At the a collision-limit estimate on ωB97M-V//PBE0-D3(BJ) level, the gas-phase reaction Zr(NMe2)3(OtBu) → Zr(NMe2)2(OtBu) + NMe2 (remark: not checked against measurements) shows a log10 of an upper bound on the high-pressure rate constant in s⁻¹ at 200 °C of -20.4, a log10 of an upper bound on the high-pressure rate constant in s⁻¹ at 300 °C of -13.3 and a log10 of an upper bound on the high-pressure rate constant in s⁻¹ at 400 °C of -8.4. At the a collision-limit estimate on CCSD(T)//PBE0-D3(BJ) level, the gas-phase reaction TiCl3(Me-amd) → TiCl3 + Me-amd (Me-amd: N,N'-dimethylacetamidinato) (remark: not checked against measurements; the program warned about an electronic state) shows a log10 of an upper bound on the high-pressure rate constant in s⁻¹ at 200 °C of -23.0, a log10 of an upper bound on the high-pressure rate constant in s⁻¹ at 300 °C of -15.6 and a log10 of an upper bound on the high-pressure rate constant in s⁻¹ at 400 °C of -10.5. At the a collision-limit estimate on r²SCAN-D4//PBE0-D3(BJ) level, the gas-phase reaction Mn(SiH3)(CO)5 → Mn(CO)5 + SiH3 (remark: not checked against measurements) shows a log10 of an upper bound on the high-pressure rate constant in s⁻¹ at 200 °C of -8.7, a log10 of an upper bound on the high-pressure rate constant in s⁻¹ at 300 °C of -4.0 and a log10 of an upper bound on the high-pressure rate constant in s⁻¹ at 400 °C of -0.8. At the a collision-limit estimate on PBE0-D3(BJ) level, the gas-phase reaction LaCl3(AsH3) → LaCl3 + AsH3 (remark: not checked against measurements) shows a log10 of an upper bound on the high-pressure rate constant in s⁻¹ at 200 °C of 10.8, a log10 of an upper bound on the high-pressure rate constant in s⁻¹ at 300 °C of 11.9 and a log10 of an upper bound on the high-pressure rate constant in s⁻¹ at 400 °C of 12.7. At the a collision-limit estimate on ωB97M(2)//PBE0-D3(BJ) level, the gas-phase reaction Zr(MeCp)(OMe)3 → Zr(MeCp)(OMe)2 + OMe (remark: not checked against measurements) shows a log10 of an upper bound on the high-pressure rate constant in s⁻¹ at 200 °C of -29.6, a log10 of an upper bound on the high-pressure rate constant in s⁻¹ at 300 °C of -21.0 and a log10 of an upper bound on the high-pressure rate constant in s⁻¹ at 400 °C of -15.0. According to a collision-limit estimate on r²SCAN-D4//PBE0-D3(BJ), the gas-phase reaction GeI3 → GeI2 + I (remark: not checked against measurements) has a log10 of an upper bound on the high-pressure rate constant in s⁻¹ at 200 °C of 3.3, a log10 of an upper bound on the high-pressure rate constant in s⁻¹ at 300 °C of 5.6 and a log10 of an upper bound on the high-pressure rate constant in s⁻¹ at 400 °C of 7.2. At the a collision-limit estimate on ωB97M(2)//PBE0-D3(BJ) level, the gas-phase reaction Si(CH2tBu)(NMe2)3 → Si(NMe2)3 + CH2tBu (remark: not checked against measurements) shows a log10 of an upper bound on the high-pressure rate constant in s⁻¹ at 200 °C of -19.3, a log10 of an upper bound on the high-pressure rate constant in s⁻¹ at 300 °C of -12.1 and a log10 of an upper bound on the high-pressure rate constant in s⁻¹ at 400 °C of -7.0. At the a collision-limit estimate on CCSD(T)//PBE0-D3(BJ) level, the gas-phase reaction MnF → Mn + F (remark: not checked against measurements) shows a log10 of an upper bound on the high-pressure rate constant in s⁻¹ at 200 °C of -33.9, a log10 of an upper bound on the high-pressure rate constant in s⁻¹ at 300 °C of -25.4 and a log10 of an upper bound on the high-pressure rate constant in s⁻¹ at 400 °C of -19.5. At the a collision-limit estimate on r²SCAN-D4//PBE0-D3(BJ) level, the gas-phase reaction V(NtBu)(NMe2)3 → V(NtBu)(NMe2)2 + NMe2 (remark: not checked against measurements) shows a log10 of an upper bound on the high-pressure rate constant in s⁻¹ at 200 °C of -11.0, a log10 of an upper bound on the high-pressure rate constant in s⁻¹ at 300 °C of -5.5 and a log10 of an upper bound on the high-pressure rate constant in s⁻¹ at 400 °C of -1.7. At the a collision-limit estimate on ωB97M(2)//PBE0-D3(BJ) level, the gas-phase reaction BiH2(OH) → BiH2 + OH (remark: not checked against measurements) shows a log10 of an upper bound on the high-pressure rate constant in s⁻¹ at 200 °C of -13.9, a log10 of an upper bound on the high-pressure rate constant in s⁻¹ at 300 °C of -8.5 and a log10 of an upper bound on the high-pressure rate constant in s⁻¹ at 400 °C of -4.7. At the a collision-limit estimate on ωB97M(2)//PBE0-D3(BJ) level, the gas-phase reaction SnMe3(OSiH3) → SnMe3 + OSiH3 (remark: not checked against measurements) shows a log10 of an upper bound on the high-pressure rate constant in s⁻¹ at 200 °C of -29.9, a log10 of an upper bound on the high-pressure rate constant in s⁻¹ at 300 °C of -21.5 and a log10 of an upper bound on the high-pressure rate constant in s⁻¹ at 400 °C of -15.6. At the a collision-limit estimate on r²SCAN-D4//PBE0-D3(BJ) level, the gas-phase reaction SnMe3(tBu) → SnMe3 + tBu (remark: not checked against measurements) shows a log10 of an upper bound on the high-pressure rate constant in s⁻¹ at 200 °C of -3.7, a log10 of an upper bound on the high-pressure rate constant in s⁻¹ at 300 °C of 0.5 and a log10 of an upper bound on the high-pressure rate constant in s⁻¹ at 400 °C of 3.4. At the a collision-limit estimate on r²SCAN-D4//PBE0-D3(BJ) level, the gas-phase reaction Mg(nPr)Cl → MgCl + nPr (remark: not checked against measurements) shows a log10 of an upper bound on the high-pressure rate constant in s⁻¹ at 200 °C of -5.5, a log10 of an upper bound on the high-pressure rate constant in s⁻¹ at 300 °C of -1.3 and a log10 of an upper bound on the high-pressure rate constant in s⁻¹ at 400 °C of 1.6. According to a collision-limit estimate on r²SCAN-D4//PBE0-D3(BJ), the gas-phase reaction Fe(OAc)2 → Fe(OAc) + OAc (remark: not checked against measurements; the functionals disagree widely; a ground state's spin is unsure) has a log10 of an upper bound on the high-pressure rate constant in s⁻¹ at 200 °C of -28.9, a log10 of an upper bound on the high-pressure rate constant in s⁻¹ at 300 °C of -20.5 and a log10 of an upper bound on the high-pressure rate constant in s⁻¹ at 400 °C of -14.6. According to a collision-limit estimate on ωB97M-V//PBE0-D3(BJ), the gas-phase reaction Te(CF3)Cl → TeCl + CF3 (remark: not checked against measurements; spin-orbit coupling is treated only roughly) has a log10 of an upper bound on the high-pressure rate constant in s⁻¹ at 200 °C of -4.2, a log10 of an upper bound on the high-pressure rate constant in s⁻¹ at 300 °C of -0.4 and a log10 of an upper bound on the high-pressure rate constant in s⁻¹ at 400 °C of 2.3. According to a collision-limit estimate on PBE0-D3(BJ), the gas-phase reaction [Ga(NEtMe)]2 → 2 Ga(NEtMe) (remark: not checked against measurements) has a log10 of an upper bound on the high-pressure rate constant in s⁻¹ at 200 °C of 10.1, a log10 of an upper bound on the high-pressure rate constant in s⁻¹ at 300 °C of 11.8 and a log10 of an upper bound on the high-pressure rate constant in s⁻¹ at 400 °C of 12.9.